Calculated properties

compound  space group  system  theory  remark  result  measured
rhombohedral zinc germanium arsenide (ZnGeAs₂)  R3m  (112̄0)-oriented surface, 6.0 Å thick film  PBEsol  -  electronic density of states near the Fermi level (within about 0.2 eV) 0.396 states/eV per atom  -
Ga2PSb  P3m1  (11-20) surface, 4.1 Å film  PBE  -  ionisation energy 5.32 eV  -
rhombohedral InGaNSb(112̄0)  R3m  5.8 Å thick film  LDA  doubtful  E_vac − EF 4.80 eV  -
rhombohedral Na₂Li₂Ta₃NbO₁₂  R3  -  MACE-MPA-0 (machine-learned potential)  -  polycrystalline shear modulus in the Voigt-Reuss-Hill approximation 63.34 GPa; E_VRH 157.2 GPa; elastic constant C11 191.0 GPa; elastic constant C12 46.29 GPa; elastic constant C13 58.85 GPa; elastic constant C33 200.9 GPa  -
BiSbSTe2  R3m  sheet, 2 layers  PBE+D3(BJ)  doubtful  electron affinity 4.56 eV  -
monoclinic ordered SnS₀.₅Se₁.₅  Pc  Sb_{Sn} center (next to 2 S and 4 Se), dopant: Sb, 25%  rev-vdW-DF2  -  calculated occupied-unoccupied gap 0.000 eV  -
monoclinic lithium hafnate (Li₂HfO₃)  C2/m  Nb_{Hf} center, dopant: Nb, 25%  HSE06  -  calculated largest Eg near the Fermi energy 3.456 eV; calculated occupied-unoccupied gap 1.606 eV  -
orthorhombic IrCo₅(010)  Cmmm  15.8 Å thick film  PBEsol  -  specific surface energy 3.04 J m⁻²  -
krutaite (copper diselenide)  -  Vac_{Se}× center, 24-atom host supercell  PBEsol  -  electronic density of states near the Fermi level (within about 0.4 eV) 0.567 states/eV per atom  -
monoclinic Na₄MgCdCl₈  P2/m  -  PW91  -  orientationally averaged effective hole mass (harmonic average) 1.568 m_e  -
ferroelectric LiTaO3  R3c  neutral Li interstitial, 40-atom cell  HSE03  -  calculated largest Eg near the Fermi energy 4.487 eV; calculated occupied-unoccupied gap 0.000 eV; net spin magnetic moment per cell 1 Bohr magnetons; maximum spin magnetic moment on a single atom 0.098 Bohr magnetons  undoped LiTaO3 (R3c): band gap 4.6 eV
diamond cubic silicon(111)  -  H-capped slab of thickness 15.8 Å  HSEsol  -  calculated Eg (direct) 2.317 eV  bulk Si (Fd-3m): smallest direct gap 3.4 eV (300 K)
rock salt germanium telluride(100)  -  12.0 Å thick film  LDA  -  electron affinity 4.00 eV  GeTe (R3m): electron affinity 4.2 eV (2e+20 carriers per cm³, from Al-Al2O3-GeTe junction, tunnelling)
monoclinic Ti₃WCN  C2  -  PBE  -  electronic density of states near the Fermi level (within about 0.4 eV) 0.510 states/eV per atom  -
NbSiC2  P3m1  -  rev-vdW-DF2  -  electronic density of states near the Fermi level (within about 0.4 eV) 0.359 states/eV per atom  -
L12 La₃In(111)  -  14.7 Å thick film  r2SCAN  -  electronic density of states near the Fermi level (within about 0.2 eV) 1.179 states/eV per atom  -
rhombohedral germanium triphosphide (GeP₃)  R3̄m  (101̄1)-oriented surface, 10.3 Å thick film  PBEsol  -  specific surface energy 0.57 J m⁻²  -
hexagonal WSTe  P6₃mc  nanosheet, 1-layer-thick film  PBE+D3(BJ)  doubtful  electron affinity 3.01 eV  -
hexagonal Ti₃V₂Ge₃  P6₃/mcm  Fe_{V} center, 1 out of 8  PBE  -  lattice parameter a 7.450 Å; unit-cell edge length c 5.053 Å; mean distance between the dopant and its 8 nearest neighbours 2.585 Å; per-atom volume change ΔV/V0 -0.454 %  -
rhombohedral GaAlAsSb(112̄0)  R3m  6.2 Å thick film  MACE-MPA-0 (machine-learned potential)  -  specific surface energy 0.49 J m⁻²  -
monoclinic Cd₉TeSe₈  Cm  middle one of the dopant pairs  PBE  -  pair interaction energy E_int (negative values indicate attraction) -0.032 eV  -
cubic mercury telluride (HgTe)  F4̄3m  -  PBE+D4  doubtful  polycrystalline longitudinal sound velocity 2.632 km/s; isotropic aggregate VS 1.129 km/s; θD^el 115.3 K  longitudinal speed of sound 2.76 km/s (298 K), Debye temperature 143 K (cubic)
cubic Ba₂ZrSnO₆  Fm3̄m  -  PBEsol  doubtful  orientationally averaged effective hole mass (harmonic average) 1.178 m_e  -
RuNiAl2  P4/mmm  Cu substituting for Ru, 1 in 8  PBE  -  electronic density of states near the Fermi level (within about 0.4 eV) 0.370 states/eV per atom  -